With EAM (force field), we obtain for L12 Au3Pt (#221) a volume of 17.2 A^3/atom.

Calculations on Au3SrBa2O6 (#12) with TM yield a volume of 21.9 A^3/atom.

With r²SCAN, we obtain for CuZr2Hf (#123) a volume of 20.0 A^3/atom.

Calculations on AlCuNi (#107) with r²SCAN yield a volume of 11.8 A^3/atom.